| Compound | Space group | Theory | Result |
|---|---|---|---|
| Na2PbSnF6 | R3 | r2SCAN | electron occupation of the 5p subshell per tin atom 0.9; occupied Sn 5p band center relative to the valence band maximum -3.09 eV; electron occupation of the 2p subshell per fluorine atom 5.7; occupied F 2p band center relative to the valence band maximum -3.25 eV |
| Zr2MnGa8 | P4/mmm, No. 123 | r2SCAN | electron occupation of the 4d subshell per zirconium atom 3.3; centre of gravity of the occupied Zr 4d states with respect to the Fermi energy -2.88 eV; electron occupation of the 3d subshell per manganese atom 6.0; centre of gravity of the occupied Mn 3d states with respect to the Fermi energy -2.27 eV; electron occupation of the 4s subshell per gallium atom 1.1; centre of gravity of the occupied Ga 4s states with respect to the Fermi energy -6.86 eV |
| Pd2InBi | Pbcm, No. 57 | r2SCAN | electron occupation of the 6s subshell per bismuth atom 1.8; centre of gravity of the occupied Bi 6s states with respect to the Fermi energy -11.04 eV; electron occupation of the 6p subshell per bismuth atom 3.1; centre of gravity of the occupied Bi 6p states with respect to the Fermi energy -3.23 eV |
| Y3ZrS6 | R-3, No. 148 | r2SCAN | electron occupation of the 4d subshell per yttrium atom 1.7; electron occupation of the 4d subshell per zirconium atom 2.7; electron occupation of the 3p subshell per sulfur atom 4.8; centre of gravity of the occupied S 3p states with respect to the Fermi energy -4.44 eV |
| La8InGa2 | C2/m, No. 12 | r2SCAN | electron occupation of the 5d subshell per lanthanum atom 2.3; centre of gravity of the occupied La 5d states with respect to the Fermi energy -1.07 eV; electron occupation of the 4f subshell per lanthanum atom 0.1; centre of gravity of the occupied La 4f states with respect to the Fermi energy -0.74 eV; electron occupation of the 5s subshell per indium atom 1.2; centre of gravity of the occupied In 5s states with respect to the Fermi energy -5.24 eV |
| PbSc2S4 | Pnma | r2SCAN | electron occupation of the 6s subshell per lead atom 2.0; occupied Pb 6s band center relative to the valence band maximum -6.74 eV; electron occupation of the 6p subshell per lead atom 1.4; electron occupation of the 3d subshell per scandium atom 1.6; electron occupation of the 3p subshell per sulfur atom 4.8; occupied S 3p band center relative to the valence band maximum -2.08 eV |
| LaFeC2 | Cc, No. 9 | r2SCAN | electron occupation of the 2p subshell per carbon atom 3.2; centre of gravity of the occupied C 2p states with respect to the Fermi energy -4.74 eV |
| InO(OH) | Pmn21, No. 31 | r2SCAN | electron occupation of the 5s subshell per indium atom 0.6; occupied In 5s band center relative to the valence band maximum -4.53 eV; electron occupation of the 5p subshell per indium atom 0.7; occupied In 5p band center relative to the valence band maximum -2.85 eV; electron occupation of the 2p subshell per oxygen atom 4.9; occupied O 2p band center relative to the valence band maximum -2.18 eV |